Computed values

[DFT (PBE)] Sr3TiMoO7 (I4mm): density of states within about 0.4 eV of the Fermi level = 0.233 states/eV per atom
[DFT (PBEsol)] Hf3ZrMo8 (R3m), +1.6% biaxial strain in the (0001) plane: density of states within about 0.4 eV of the Fermi level = 0.604 states/eV per atom, energy relative to the unstrained cell = 8.249 meV/atom, mean in-plane stress, positive in tension = 4.607 GPa
[MS2] Ta2WCo9 (R3m): density of states within about 0.4 eV of the Fermi level = 0.707 states/eV per atom
[r2SCAN meta-GGA] Ca3Au8 (Im-3m), at 3 GPa: density of states within about 0.4 eV of the Fermi level = 0.382 states/eV per atom
[DFT (PBE)] VMnFe4 (P-6m2) (remark: doubtful): density of states within about 0.4 eV of the Fermi level = 1.315 states/eV per atom, spin polarisation near the Fermi level = -1.68 %, largest spin moment on one atom = 2.932 μB
[DFT-LDA] Ta3Ni4 (R-3): density of states within about 0.4 eV of the Fermi level = 1.007 states/eV per atom
[r2SCAN meta-GGA] Fe3AuNi8 (Pmmm): density of states within about 0.4 eV of the Fermi level = 0.672 states/eV per atom, spin polarisation near the Fermi level = -57.00 %, largest spin moment on one atom = 3.243 μB
[DFT (PBEsol)] CoWP (Pnma), -1% uniaxial strain along [010]: density of states within about 0.4 eV of the Fermi level = 0.628 states/eV per atom, energy relative to the unstrained cell = 1.035 meV/atom, uniaxial stress, positive in tension = -2.547 GPa
[DFT (PBE)] NbCo4Ni3Si4 (Pm): density of states within about 0.4 eV of the Fermi level = 0.809 states/eV per atom
[DFT-LDA] Zn6B2C3O3 (Pmm2), at 12 GPa: density of states within about 0.4 eV of the Fermi level = 0.197 states/eV per atom
[revPBE] La2YTi3O9 (P-3m1): density of states within about 0.4 eV of the Fermi level = 0.419 states/eV per atom
[DFT (PBEsol)] Ag3CdNiSe4 (P-43m), spins ferromagnetic: density of states within about 0.4 eV of the Fermi level = 0.737 states/eV per atom, spin polarisation near the Fermi level = -12.91 %, largest spin moment on one atom = 0.603 μB
[optB86b-vdW] CuAl5 (P-3m1), -3% uniaxial strain along [0001]: density of states within about 0.4 eV of the Fermi level = 0.357 states/eV per atom, energy relative to the unstrained cell = 3.367 meV/atom, uniaxial stress, positive in tension = -1.372 GPa
[DFT (PBEsol)] HfVO4 (I-4m2), spins ferromagnetic (remark: doubtful): density of states within about 0.4 eV of the Fermi level = 0.440 states/eV per atom, spin polarisation near the Fermi level = 91.90 %
[DFT (PBE)] BiVS4 (P-6m2), spins alternating (10-10) planes: density of states within about 0.4 eV of the Fermi level = 0.720 states/eV per atom, largest spin moment on one atom = 0.330 μB
[r²SCAN+D3(BJ)] Ta2WGe3 (Cmcm): density of states within about 0.4 eV of the Fermi level = 0.593 states/eV per atom